Within r²SCAN, PtZnGe4N4 [P42/mcm] (remark: doubtful) is found to have a m_e* of 0.36 m0.
Within r²SCAN, CaZn3O4 [R-3m] is found to have a m_e* of 0.27 m0.